Calculated properties

formula	space group	case	expt.	functional	vacuum work function [eV]
MoReSe<sub>4</sub>	No. 8	two-dimensional structure, 2 ML	-	rev-vdW-DF2	4.3
Al2Cu	Pmmm	(110) surface, 8.7 Å film	-	MS2	4.3
(010)-oriented CuSc surface	No. 63	d<sub>slab</sub> = 9.9 Å	-	DFT (PBE)	3.5
(110)-oriented bcc W surface	-	d<sub>slab</sub> = 6.7 Å	work function 5.25 eV (bcc, single crystal, (110) face, field emission retarding potential)	DFT (PBEsol)	4.9